Q: What does r²SCAN+rVV10 give for a neutral vacancy on the bismuth sublattice in BiHo3K4Te8 (R-3m) (Bi-rich)?
A: The defect formation energy is 3.7 eV.

Q: What does DFT-r2SCAN give for a neutral vacancy on the germanium sublattice in orthorhombic zinc germanium nitride (Pna21) (Ge-rich) (remark: ends as N on Ge's site beside a vacancy of N)?
A: The defect formation energy is 7.3 eV.

Task: estimate the r²SCAN+U result for a neutral vacancy on the strontium sublattice in CrInO6Sr3 (R-3c) (Sr-rich).
Answer: defect formation energy 7.2 eV

Task: estimate the DFT-r2SCAN result for a neutral vacancy on the hafnium sublattice in barium hafnium sulfide (BaHfS3) (Pnma) (Hf-rich).
Answer: defect formation energy 7.5 eV

Task: estimate the DFT-r2SCAN result for a neutral vacancy on the niobium sublattice in Nb2O6Ta (P42/mnm) (Nb-rich).
Answer: defect formation energy 1.3 eV

Task: estimate the DFT-r2SCAN result for a neutral vacancy on the scandium sublattice in GeSc2Te (P63/mmc) (Sc-rich).
Answer: defect formation energy 4.4 eV

Q: What does DFT-r2SCAN give for a neutral vacancy on the barium sublattice in Ba4GaO8Sb (Cmmm) (site 4j at 0 0.14 0.5, Ba-rich)?
A: The defect formation energy is 8.7 eV.

Q: What does DFT-r2SCAN give for a neutral vacancy on the palladium sublattice in Ge2Pd2Y (I4/mmm) (Pd-rich)?
A: The defect formation energy is 1.3 eV.

Q: What does DFT-r2SCAN give for a neutral vacancy on the tin sublattice in EuHgSn (P63mc) (Sn-rich)?
A: The defect formation energy is 1.5 eV.

Q: What does DFT-r2SCAN give for a neutral vacancy on the silicon sublattice in monoclinic Pt3Si (Si-rich)?
A: The defect formation energy is 2.6 eV.

Q: What does DFT-r2SCAN give for a neutral Zr vacancy in Sc2ZrN2 (Immm) (Zr-rich)?
A: The defect formation energy is 3.6 eV.

Q: What does DFT-r2SCAN give for a neutral Mg vacancy in CsCl-type MgRh (Pm-3m) (Mg-rich) (remark: ends as Rh on Mg's site beside a vacancy of Rh)?
A: The defect formation energy is 2.4 eV.